Crystal	Case	Theory	Remark	Result
Ir(C2H4)2Cp adsorbed on Ir(100)	-	rev-vdW-DF2	this method missed its lab check	formation energy (against Ir(C2H4)2Cp(g)) -1.60 eV; formation energy (against Ir(s), CH4(g) and H2(g)) 9.19 eV
Pt(CO)/Pt(111)	-	r2SCAN+rVV10//rev-vdW-DF2	the same calculation in rev-vdW-DF2 missed its lab check	formation energy (against Pt(s), CH4(g), H2O(g) and H2(g)) 1.89 eV
CHOH on CO/Mo(110) at a precoverage of 10.7 CO/nm²	in-plane cell area 1.12 nm²	r2SCAN+rVV10//rev-vdW-DF2	the same calculation in rev-vdW-DF2 missed its lab check on clean surfaces	formation energy (against CH4(g), H2O(g) and H2(g)) 1.71 eV
Hf on Si's site near the interface of HfO2 on Si(001)	1.3 Å into the Si from interface 2, the lower (001) face of Si against HfO2, at a site bonded to 4 Si, Fermi level at the VBM of Si, against hcp Hf and Si	HSE06	one site in one model; includes a wider rearrangement of the stack; a hybrid's energy for a metal is a doubtful reference; not checked against measurements	formation energy (charge 0) 2.00 eV; formation energy (charge -1) 3.16 eV; formation energy (charge -2) 4.22 eV
Ta((CH3)3CN) adsorbed on Al-terminated Al3Ta(110) precovered with 17.2 Al per nm²	1.4 nm² cell	RPBE//rev-vdW-DF2	the same calculation in rev-vdW-DF2 missed its lab check on clean surfaces; the surface itself rearranges; the layer rearranges into a higher form than its reference, and a lower one may exist; an adsorbed state may be short-lived	formation energy (against Ta(s), CH4(g), NH3(g) and H2(g)) 4.82 eV; change in adsorption energy from the clean surface (positive if weaker) 0.50 eV
CH2(ads) on Ru(0001) at a preadsorbed DMBD coverage of 1.3 nm⁻²	1.59 nm² cell, dmbd: 2,3-dimethylbutadiene	r2SCAN+rVV10//rev-vdW-DF2	the same calculation in rev-vdW-DF2 missed its lab check on clean surfaces	formation energy (against CH4(g) and H2(g)) 0.45 eV
Ru(acac)2 adsorbed on Al-terminated RuAl(100) precovered with 13.6 O per nm²	1.61 nm² cell, acac: acetylacetonate	optB88-vdW//rev-vdW-DF2	the same calculation in rev-vdW-DF2 missed its lab check on clean surfaces; the surface itself rearranges; the layer rearranges into a lower form than its reference; an adsorbed state may be short-lived; the layer has a lower arrangement that the search missed; the search may have missed a lower arrangement of the layer; may include a further rebuilding of the surface	formation energy (against Ru(s), CH4(g), H2O(g) and H2(g)) 9.41 eV
Ti(HCl)(NH2)CpCl2 adsorbed on N/Ti-terminated TiN(100)	-	RPBE//rev-vdW-DF2	the same calculation in rev-vdW-DF2 missed its lab check; some starts fell apart, so it may be short-lived	formation energy (against Ti(s), CH4(g), HCl(g), NH3(g) and H2(g)) 2.66 eV
a Si vacancy near the interface of SiO2 on relaxed Si0.5Ge0.5(001)	8.9 Å into the Si0.5Ge0.5 from interface 2, at a site bonded to 2 Ge + 2 Si, Fermi level at the VBM of Si0.5Ge0.5, against Si	HISS	one site in one model; a nearby site is lower; a lower state of another sort isn't counted; not checked against measurements	formation energy (charge -3) 6.96 eV
H interstitial near the interface of SiO2 on Si(001) at +1.5% biaxial strain	1.2 Å into the amorphous SiO2 from interface 1, bonded to 1 Si at charge +1, bonded to 1 H at charge -1, Fermi level at the VBM of Si, against H2 molecules	r2SCAN	one site in one model; includes a wider rearrangement of the stack; not checked against measurements	formation energy (charge +1) 0.11 eV
substitutional N on the O site near the interface of Al2O3 on GaN(0001)	1.8 Å into the amorphous Al2O3 from interface 2, the N face, (000-1), of GaN against Al2O3, at a site bonded to 3 Al, Fermi level at the VBM of GaN, against N2 molecules and O2 molecules	HISS	one site in one model; the defect moves or rebonds away from this site; not checked against measurements	formation energy (charge -1) 6.83 eV
BHCl/Rh(100)	-	rev-vdW-DF2	this method missed its lab check; some starts fell apart, so it may be short-lived	formation energy (against BH3(g), HCl(g) and H2(g)) -2.76 eV
Al(CH3)2 on Al/Ir-terminated IrAl(110) with 7.8 preadsorbed CH3 per nm²	in-plane cell area 1.02 nm²	RPBE//rev-vdW-DF2	the same calculation in rev-vdW-DF2 missed its lab check on clean surfaces; an adsorbed state may be short-lived	formation energy (against Al(s), CH4(g) and H2(g)) 2.50 eV; change in adsorption energy from the clean surface (positive if weaker) 2.24 eV
O vacancy holding one H in amorphous In-W oxide (In:W = 5:1)	site-averaged, EF at the CBM, relative to ½O2 and ½H2	HISS	a learned potential made the glass; not checked against measurements; single trapped electrons weren't searched, and may be lower in hybrids	formation energy (charge +1) 3.88 eV
interstitial Ge near the interface of HfO2/SiO2 on Si0.75Ge0.25(001) strained to Si	0.9 Å into the Si0.75Ge0.25 from interface 4, the lower (001) face of Si0.75Ge0.25 against SiO2, bonded to 3 O at charge +2, bonded to 2 Si at charge -1, Fermi level at the VBM of Si0.75Ge0.25, against Ge	r2SCAN	one site in one model; its depth differs with its charge; not checked against measurements	formation energy (charge +2) 3.25 eV
N_O defect near the interface between amorphous HfO2 and the amorphous InGaZn4O7 beneath it	2.9 Å into the amorphous InGaZn4O7 from interface 2, at a site bonded to 1 Ga + 3 Zn, Fermi level at the VBM of amorphous InGaZn4O7, against N2 molecules and O2 molecules	HSE06	one site in one model; includes a wider rearrangement of the stack; not converged with the cell's size; its depth differs with its charge; not checked against measurements	formation energy (charge +5) -5.30 eV; formation energy (charge +4) -4.26 eV; formation energy (charge +3) -2.19 eV; formation energy (charge +2) 0.40 eV; formation energy (charge +1) 2.47 eV
H interstitial near the Al2O3/In0.5Ga0.5As(110) interface	6.0 Å into the amorphous Al2O3 from interface 2, the lower (110) face of In0.5Ga0.5As against Al2O3, bonded to 1 O at charge +1, bonded to 2 Al at charge -1, Fermi level at the VBM of In0.5Ga0.5As, against H2 molecules	HISS	one site in one model; not checked against measurements	formation energy (charge +1) 0.00 eV
oxygen atom adsorbed on Al/Rh-terminated RhAl (110) with a prior O coverage of 8.9 per nm²	in-plane cell area 1.01 nm²	RPBE//rev-vdW-DF2	the same calculation in rev-vdW-DF2 missed its lab check on clean surfaces; the surface itself rearranges; the layer rearranges into a higher form than its reference, and a lower one may exist; may include a further rebuilding of the surface	formation energy (against H2O(g) and H2(g)) 0.22 eV; change in adsorption energy from the clean surface (positive if weaker) 0.35 eV
interstitial O atom in the vicinity of the a-Al2O3/a-InGa3Zn2O8 interface	2.9 Å into the amorphous Al2O3 from interface 2, bonded to 4 Al at charge +2, bonded to 3 Al at charge -2, Fermi level at the VBM of amorphous InGa3Zn2O8, against O2 molecules	r2SCAN	one site in one model; the defect moves or rebonds away from this site; its depth differs with its charge; not checked against measurements	formation energy (charge -1) 1.90 eV
interstitial H near the interface of HfO2/SiO2 on Si(001)	2.8 Å into the amorphous SiO2 from interface 3, the second interface of SiO2 with HfO2, bonded to 1 O at charge +1, bonded to 1 Si at charge -1, Fermi level at the VBM of Si, against H2 molecules	r2SCAN	one site in one model; includes a wider rearrangement of the stack; its rebonding leaves an atom further out short of a bond; not checked against measurements	formation energy (charge -1) 0.97 eV
Ni(EtCp) adsorbed on Ni/Si-terminated NiSi(111) precovered with 1.3 (EtCp) per nm²	in-plane cell area 1.54 nm²	RPBE//rev-vdW-DF2	the same calculation in rev-vdW-DF2 missed its lab check on clean surfaces	formation energy (against Ni(s), CH4(g) and H2(g)) 7.48 eV
Ga on Si's site near the interface of SiO2 on the polar faces of Al0.25Ga0.75N	5.8 Å into the amorphous SiO2 from interface 2, the N face, (000-1), of Al0.25Ga0.75N against SiO2, at a site bonded to 4 O, Fermi level at the VBM of Al0.25Ga0.75N, against α-Ga and Si	HSE06	one site in one model; includes a wider rearrangement of the stack; a hybrid's energy for a metal is a doubtful reference; not checked against measurements	formation energy (charge +1) 4.70 eV
Al(CH3) adsorption on CoAl(110) terminated by both Al and Co, bearing 7.7 preadsorbed Al(CH3) per nm²	in-plane cell area 0.91 nm²	RPBE//rev-vdW-DF2	the same calculation in rev-vdW-DF2 missed its lab check on clean surfaces	formation energy (against Al(s), CH4(g) and H2(g)) 0.91 eV; change in adsorption energy from the clean surface (positive if weaker) 1.54 eV
interstitial H near the interface of amorphous La2O3 on amorphous SiO2	5.3 Å into the amorphous La2O3 from interface 2, bonded to 1 O at charge +1, bonded to 3 La at charge -1, Fermi level at the VBM of amorphous La2O3, against H2 molecules	r2SCAN	one site in one model; not checked against measurements	formation energy (charge +1) -2.59 eV
O vacancy near the interface between monoclinic ZrO2(001) and amorphous SiO2, ZrO2 on top	6.2 Å into the amorphous SiO2 from interface 2, at a site bonded to 2 Si, Fermi level at the VBM of monoclinic ZrO2, against O2 molecules	HSE06	one site in one model; includes a wider rearrangement of the stack; not converged with the cell's size; not checked against measurements	formation energy (charge +2) 0.07 eV
O-site vacancy in 1:1 Ga:Sn amorphous oxide (cation atomic ratio)	site average, EF at the conduction-band edge, referenced to ½O2	DD-PBE0	a learned potential made the glass; not checked against measurements	formation energy (charge +2) 3.92 eV
V_O near the interface of an amorphous Al2O3 layer on bixbyite In2O3(001)	0.0 Å into the amorphous Al2O3 from interface 2, at a site bonded to 2 Al + 2 In, Fermi level at the VBM of bixbyite In2O3, against O2 molecules	HISS	one site in one model; the defect moves or rebonds away from this site; not converged with the cell's size; not checked against measurements	formation energy (charge 0) 4.94 eV
H atom in an interstitial position near the boundary between orthorhombic HfO2(100) and amorphous Al2O3	1.5 Å into the orthorhombic HfO2 from interface 1, bonded to 1 Hf + 1 O at charge +1, bonded to 2 Hf at charge -1, Fermi level at the VBM of orthorhombic HfO2, against H2 molecules	HSE06	one site in one model; the H stays a proton, with its electrons on the stack's own atoms; not checked against measurements	formation energy (charge 0) 2.50 eV
interstitial O near SiO2 on Si-strained Si0.75Ge0.25(110)	1.8 Å into the Si0.75Ge0.25 from interface 1, bonded to 2 Si at charge 0, bonded to 2 Si at charge -2, Fermi level at the VBM of Si0.75Ge0.25, against O2 molecules	HSE06	one site in one model; not checked against measurements	formation energy (charge 0) -3.01 eV; formation energy (charge -1) -0.47 eV; formation energy (charge -2) 0.77 eV
Si_Ga defect near the interface between amorphous SiO2 and the amorphous InGaZnO4 beneath it	0.7 Å into the amorphous InGaZnO4 from interface 2, at a site bonded to 4 O, Fermi level at the VBM of amorphous InGaZnO4, against Si and α-Ga	HISS	one site in one model; a hybrid's energy for a metal is a doubtful reference; not checked against measurements	formation energy (charge +1) -5.09 eV
interstitial H near the interface of amorphous La2O3 on amorphous HfO2	2.6 Å into the amorphous HfO2 from interface 1, bonded to 1 O at charge +1, bonded to 1 Hf + 2 La at charge -1, Fermi level at the VBM of amorphous La2O3, against H2 molecules	HSE06	one site in one model; the H stays a proton, with its electrons on the stack's own atoms; a charge may be bound only by the small cell; not checked against measurements	formation energy (charge 0) 1.71 eV
interstitial Zn near the interface of amorphous HfO2 on amorphous In3GaZn2O8	0.2 Å into the amorphous HfO2 from interface 2, bonded to 4 O at charge +2, Fermi level at the VBM of amorphous In3GaZn2O8, against hcp Zn	HISS	one site in one model; a hybrid's energy for a metal is a doubtful reference; not checked against measurements	formation energy (charge +2) -5.53 eV